Computed values

Te2SO7 [Pmn21] | DFT (r2SCAN) | calculated density: 4.48 g cm⁻³ | signed distance to the hull of all other phases (positive above): -51 meV per atom | cohesion energy: 3.95 eV per atom; vs experiment: density 4.61 g/cm³ (calculated from X-ray cell)
HfF4 (hafnium(IV) fluoride) [P4/nbm] | r2SCAN+rVV10 | net magnetic moment μ: 0.00 μ_B/atom
Cs3K(O2)2 [Pm] | DFT (r2SCAN) | heat of formation: -1.14 eV per atom
TcTi4Si3 [I4/mcm] | DFT (r2SCAN) | net magnetic moment μ: 0.00 μ_B/atom
Bi2Li8O7 [C2/m] | DFT (r2SCAN) | heat of formation: -1.74 eV per atom
MnSiO4 [Cmmm] | r2SCAN+U | net magnetic moment μ: 0.00 μ_B/atom
RhScB4 [Cmmm] | DFT-PBE | atomic volume: 9.5 Å^3/atom
Ga3Co5 [Pbam] | DFT (r2SCAN) (remark: the magnetic order is undecided) | maximum local magnetic moment: 1.90 μ_B | saturation magnetisation μ_0M_s: 0.86 T | Fermi-level spin polarization magnitude: 55 % | min(E_non-FM) − E_FM: 0.0 meV per magnetic atom
Ca(O2)2 (calcium superoxide) [I4/mcm] | DFT (r2SCAN) | calculated density: 2.69 g cm⁻³ | cohesion energy: 3.89 eV per atom
AlAuLu [P-6m2] | DFT (r2SCAN) | atomic volume: 20.0 Å^3/atom
Mg2SiS4 [Pc] | DFT (r2SCAN) | atomic volume: 22.4 Å^3/atom
RuZrSi [P-62m] | DFT-PBE | calculated density: 7.60 g cm⁻³ | signed distance to the hull of all other phases (positive above): 8 meV per atom | cohesion energy: 6.78 eV per atom | DOS at the Fermi level: 0.46 per eV per atom
Sr3InO [Pm-3m], no spin | DFT (r2SCAN) | calculated density: 4.65 g cm⁻³ | cohesion energy: 3.58 eV per atom | DOS at the Fermi level: 0.89 per eV per atom
TlCu3Se2 [C2/m] | r2SCAN+rVV10 | net magnetic moment μ: 0.00 μ_B/atom
MnAgLiS2 [Fdd2] | DFT (r2SCAN) | heat of formation: -0.90 eV per atom
V4S9I4 [P4/nmm] | r2SCAN+rVV10 | heat of formation: -0.77 eV per atom
CaSe·2H2O [P4mm] | r2SCAN+rVV10 | calculated density: 2.93 g cm⁻³ | signed distance to the hull of all other phases (positive above): 40 meV per atom | cohesion energy: 3.84 eV per atom
YO(OH) (yttrium oxide hydroxide) [Cmc2_1] | r2SCAN+rVV10 | heat of formation: -2.86 eV per atom
GaVRu2 [R-3m], no spin | DFT (r2SCAN) | computed energy gap: 0.27 eV
CaBe3O4 [C2] | DFT (r2SCAN) | calculated density: 2.69 g cm⁻³ | cohesion energy: 5.94 eV per atom
LaFe2Si2O8 [P1] | r2SCAN+U | calculated density: 4.11 g cm⁻³ | signed distance to the hull of all other phases (positive above): 64 meV per atom
WTa4C3 [P6_3/mmc] | DFT (r2SCAN) | heat of formation: -0.47 eV per atom
NaGaH2 [Pnma] | DFT (r2SCAN) | mean ΔE for complete H2 loss: 0.51 eV per molecule | relative mass loss Δm/m_0 on full H2 removal: 2.13 %
FeMn2TlSe4 [P2] | DFT (r2SCAN) | atomic volume: 29.0 Å^3/atom